[MS-B86bl] Ba2ZnReO6 [Fm-3m, cubic]: maximum site-projected spin moment = 0.780 μ_B
[DFT (PBEsol)] spinel Ni2GeO4, chromium-on-germanium substitution (Cr_Ge), 1 in 4 (remark: doubtful: the moment doesn't fit the electron count, so bands are partly filled on this k-mesh): computed maximum gap around the Fermi energy = 0.464 eV
[DFT (PBEsol)] Ti4Ni5Ag3Al4 [P-43m, cubic]: average volume per atom = 13.8 Å^3/atom
[r²SCAN+SOC] RhPt [I4_1/amd, tetragonal]: average volume per atom = 14.5 Å^3/atom
[r²SCAN+SOC] TaWMo4Al2 [R-3m]: near-Fermi-level density of states (DOS, window half-width ≈ 0.2 eV) = 0.827 states/eV per atom
[DFT (r2SCAN)] Mg2CdSe2Te [Cmc21]: computed energy gap = 2.45 eV
[HSEsol] Mg2AgAlSe4 [I-42m], (100) surface, 11.9 Å film: computed energy gap = 1.97 eV
[DFT (r2SCAN)] Fr3KBr2Cl2 [Cmmm, orthorhombic]: average volume per atom = 45.0 Å^3/atom
[DFT (PBEsol)] RhNi2Zn3 [P4/mmm], (101) surface, 8.3 Å film: E_surf = 2.26 J/m²
[DFT (r2SCAN)] TaNbAs4 [P2/m, monoclinic]: length of lattice vector a = 7.819 angstrom, unit-cell edge length b = 3.417 angstrom, cell length c = 8.746 angstrom, ρ = 8.752 g/cc, mean nearest-neighbour distance = 2.606 angstrom, β (conventional cell) = 111.4 degrees
[DFT (r2SCAN)] Ni7PdAu6Al2 [C2, monoclinic]: average volume per atom = 13.7 Å^3/atom
[optB88-vdW] Ca2Ir2GaSi [P4mm, tetragonal], neutral silicon-on-gallium antisite (Si_Ga), 24-atom cell: near-Fermi-level density of states (DOS, window half-width ≈ 0.4 eV) = 0.422 states/eV per atom
[DFT (LDA)] Cu2SiSSe2 [Cmc21], (100) surface, 17.0 Å film (remark: doubtful: it includes the strain energy of another functional's geometry): E_surf = 0.33 J/m²
[DFT (PBEsol)] Ti2MoAl3 [Cmmm, orthorhombic]: average volume per atom = 15.4 Å^3/atom
[DFT (PBEsol)] HgGeSe [P3m1, trigonal]: enthalpy of formation = -0.11 eV/atom
[hybrid DFT (HSE06)] Ga3Al2PAs4 [Cm, monoclinic], (010) facet, 6.0 Å film: ionization potential = 5.69 eV